At the rev-vdW-DF2 level, the reaction Mo(NH3)(Cp)* → Mo(Cp)* + NH3* on Mo/N-terminated β-Mo2N(001) shows a Mo-N distance in the transition state (breaking bond) of 2.63 Å, a magnitude of the transition state's imaginary frequency (rigid slab) of 111 cm-1, a net Bader charge on the adsorbate in the transition state of -0.01 e and a zero-point correction to the forward barrier of -0.04 eV.